Computed values

TiTaWPt in F-43m | HSE | DOS within ~0.2 eV of EF 0.721 states/eV per atom | mean magnitude of the group velocity on the Fermi surface 4.094 10⁵ m/s | isotropic shear modulus μ (Hill approximation) 100.6 GPa | Young's modulus (Voigt–Reuss–Hill average) 264.8 GPa | c11 364.2 GPa | c12 178.2 GPa
SrAgGe3 in I4mm | SOGGA | DOS within ~0.2 eV of EF 0.270 states/eV per atom
ZrPt2Zn in P4/mmm | GGA-PBEsol | DOS within ~0.2 eV of EF 0.680 states/eV per atom | mean magnitude of the group velocity on the Fermi surface 3.948 10⁵ m/s | isotropic shear modulus μ (Hill approximation) 54.04 GPa | Young's modulus (Voigt–Reuss–Hill average) 148.3 GPa | c11 241.8 GPa | c12 168.4 GPa
Ti3C2N in P-3m1, under uniaxial strain of +1.6% in the [1-100] direction | LDA | DOS within ~0.2 eV of EF 0.242 states/eV per atom
TaIrRhNi in Pmmm, lattice fixed to that of HfIrRhNi | PBEsol+SOC | DOS within ~0.2 eV of EF 0.837 states/eV per atom | maximum spin magnetic moment on a single atom 0.096 Bohr magnetons | maximum magnitude of the site-projected orbital moment 0.009 Bohr magnetons
Rb2HgF6 in Fm-3m | r²SCAN+SOC (remark: doubtful: a missing or small moment may come from starting with too little spin, or none) | DOS within ~0.2 eV of EF 0.993 states/eV per atom
Co2AlSi in Fm-3m, biaxially strained by -0.8% in the (110) plane | GGA-PBEsol | DOS within ~0.2 eV of EF 0.376 states/eV per atom | mean magnitude of the group velocity on the Fermi surface 4.734 10⁵ m/s | spin polarisation near the Fermi level 32.28 % | maximum spin magnetic moment on a single atom 0.589 Bohr magnetons | E_strained − E_unstrained 1.898 meV atom⁻¹ | average in-plane stress (tensile positive) -3.549 GPa
BaNi3 in R-3m, under uniaxial strain of -2% in the [0001] direction | LDA | DOS within ~0.2 eV of EF 0.835 states/eV per atom | mean magnitude of the group velocity on the Fermi surface 2.907 10⁵ m/s | E_strained − E_unstrained 3.367 meV atom⁻¹ | σ (uniaxial, tension positive) -2.781 GPa
La4GeP in P4/mmm | r²SCAN | DOS within ~0.2 eV of EF 0.700 states/eV per atom | direction-averaged ωp 3.057 eV | in-plane Drude plasma frequency 3.046 eV | intraband plasma frequency ωp (E ∥ c) 3.080 eV | directionally averaged resistivity–mean free path product 21.45 10⁻¹⁶ Ω m² | basal-plane ρλ 21.50 10⁻¹⁶ Ω m²
Zr3NiAuCuAl3 in P-6 | WC | DOS within ~0.2 eV of EF 0.483 states/eV per atom
Co2FePd5 in I4/mmm | r²SCAN | DOS within ~0.2 eV of EF 0.716 states/eV per atom | spin polarisation near the Fermi level -71.65 % | maximum spin magnetic moment on a single atom 3.547 Bohr magnetons
fluorite-type NiSi2 | r²SCAN | DOS within ~0.2 eV of EF 0.272 states/eV per atom | mean magnitude of the group velocity on the Fermi surface 6.645 10⁵ m/s
HfZrMo2Si2 in Cm, on the lattice of HfZrTa2Si2 | r²SCAN | DOS within ~0.2 eV of EF 0.588 states/eV per atom | direction-averaged ωp 2.262 eV | directionally averaged resistivity–mean free path product 29.20 10⁻¹⁶ Ω m²
Fe2SiGe in P4/mmm | r²SCAN+SOC | DOS within ~0.2 eV of EF 0.160 states/eV per atom
NbCu2Al3 in P4/mmm | LDA | DOS within ~0.2 eV of EF 0.391 states/eV per atom
VO2(R) | PBEsol+SOC | DOS within ~0.2 eV of EF 0.512 states/eV per atom | maximum spin magnetic moment on a single atom 1.033 Bohr magnetons | maximum magnitude of the site-projected orbital moment 0.023 Bohr magnetons
TaCo2As2 in P-3m1 | HSE | DOS within ~0.2 eV of EF 0.381 states/eV per atom | isotropic shear modulus μ (Hill approximation) 79.64 GPa | Young's modulus (Voigt–Reuss–Hill average) 211.0 GPa | c11 306.0 GPa | c12 144.4 GPa | c13 149.9 GPa
Ti6IrBi in Pm-3 | HSE | DOS within ~0.2 eV of EF 0.436 states/eV per atom
MnCo2Pd in P4mm, under 3 GPa | r²SCAN | DOS within ~0.2 eV of EF 0.649 states/eV per atom | mean magnitude of the group velocity on the Fermi surface 3.273 10⁵ m/s | spin polarisation near the Fermi level -58.74 % | maximum spin magnetic moment on a single atom 3.809 Bohr magnetons
HfZn5 in Cmmm | GGA-PBEsol | DOS within ~0.2 eV of EF 0.342 states/eV per atom | isotropic shear modulus μ (Hill approximation) 54.98 GPa | Young's modulus (Voigt–Reuss–Hill average) 140.8 GPa | ν (Hill average) 0.281 | polycrystalline longitudinal sound velocity 4.414 km/s | vt (polycrystal) 2.437 km/s
Ni6BSi2 in P-62m | GGA-PBEsol | DOS within ~0.2 eV of EF 0.458 states/eV per atom
Zr2VFe3 in R-3m, under 12 GPa | LDA (remark: doubtful: the result may owe much to the strain of another method's geometry) | DOS within ~0.2 eV of EF 1.126 states/eV per atom | spin polarisation near the Fermi level -20.26 % | maximum spin magnetic moment on a single atom 1.031 Bohr magnetons
Sr3AlO in Pm-3m, lattice fixed to that of Sr3InO | GGA-PBEsol | DOS within ~0.2 eV of EF 1.013 states/eV per atom
SrAu2MgGe in Imm2 | LDA | DOS within ~0.2 eV of EF 0.469 states/eV per atom
Ti4Mo in R-3m | r²SCAN | DOS within ~0.2 eV of EF 0.976 states/eV per atom | direction-averaged ωp 3.475 eV | in-plane Drude plasma frequency 3.391 eV | intraband plasma frequency ωp (E ∥ c) 3.638 eV | directionally averaged resistivity–mean free path product 13.92 10⁻¹⁶ Ω m² | basal-plane ρλ 13.74 10⁻¹⁶ Ω m²
L10 TaIr | LDA | DOS within ~0.2 eV of EF 0.734 states/eV per atom | mean magnitude of the group velocity on the Fermi surface 6.402 10⁵ m/s
ZrV5Ga2N2 in Amm2 | rev-vdW-DF2 | DOS within ~0.2 eV of EF 0.816 states/eV per atom
La4NAsSb2 in P2/m | GGA-PBEsol | DOS within ~0.2 eV of EF 0.291 states/eV per atom | isotropic shear modulus μ (Hill approximation) 21.19 GPa | Young's modulus (Voigt–Reuss–Hill average) 57.85 GPa | ν (Hill average) 0.365 | polycrystalline longitudinal sound velocity 3.885 km/s | vt (polycrystal) 1.790 km/s
Li2Zn3Al in R-3m | HSE | DOS within ~0.2 eV of EF 0.266 states/eV per atom
TiGeAs in P4/nmm | HSE | DOS within ~0.2 eV of EF 0.307 states/eV per atom
Sn2TiTe6 in P-3m1 | r²SCAN+D3(BJ) | DOS within ~0.2 eV of EF 0.380 states/eV per atom
NbPdGa in P-6m2 | r²SCAN | DOS within ~0.2 eV of EF 0.635 states/eV per atom | mean magnitude of the group velocity on the Fermi surface 2.595 10⁵ m/s | direction-averaged ωp 2.701 eV | in-plane Drude plasma frequency 2.263 eV | intraband plasma frequency ωp (E ∥ c) 3.411 eV | directionally averaged resistivity–mean free path product 18.35 10⁻¹⁶ Ω m²